a search for other structures (r²SCAN, from learned potentials' guesses) gives Ba4RuO6 (I4/mmm) a height above the crystal of the lowest other structure that a search finds of -11 meV per atom.
a search for other structures (r²SCAN, from learned potentials' guesses) gives WNiPt (Imm2) a height above the crystal of the lowest other structure that a search finds of 4 meV per atom.